TiNiGa [I4mm, no. 107] by GGA-PBEsol → lowest optical phonon at the zone centre (negative if imaginary) 189.9 cm⁻¹, resistivity from phonons at 300 K (in the basal plane) 55.66 μΩ cm, resistivity from phonons at 300 K (along c) 39.87 μΩ cm, electron-phonon coupling constant λ 0.693, electrons' mean free path at 300 K 2.712 nm
Cd2OTe [I-42d, no. 122], biaxially strained by +1.5% in the (001) plane by r2SCAN meta-GGA → lowest optical phonon at the zone centre (negative if imaginary) 43.31 cm⁻¹